Q: What does HSE06 + a hydrogenic model with r²SCAN's band mass give for Al_Mg in ZnMgSe2 (P-4m2) (atomically ordered alloy) (remark: the host's gap may be too narrow; this method missed its lab check)?
A: The trap level Et − Ev (+1/0) is 2.90 eV and the trap depth Ec − Et (+1/0) is 0.04 eV.